Computed values

[PET-OMat-S (machine-learned potential)] TaZn (P4/nmm): ΔE_f = 0.2 eV atom⁻¹
[DFT-r2SCAN] BaSrPb2Se4 (P2/m): ΔE_f = -1.5 eV atom⁻¹
[DFT-r2SCAN] CaMn2O5 (Pmmn) (remark: not the ground state): ΔE_f = -2.3 eV atom⁻¹
[BEEF-vdW] Pt5Cu2Al7 (Cmmm) (remark: doubtful: it includes the strain energy of another functional's geometry): ΔE_f = -0.7 eV atom⁻¹
[MS1] Zr2Ta2FeCo (P4212): ΔE_f = -0.1 eV atom⁻¹
[DFT-r2SCAN] VTi2SiC4 (P3m1): ΔE_f = -0.2 eV atom⁻¹
[DFT-r2SCAN] Sn2GeCdSe4 (Pm) (remark: doubtful: it includes the strain energy of another functional's geometry): ΔE_f = -0.4 eV atom⁻¹
[DFT-r2SCAN] BaFe2As4O14 (C2/c) (remark: not the ground state; doubtful: it includes the strain energy of another functional's geometry): ΔE_f = -1.6 eV atom⁻¹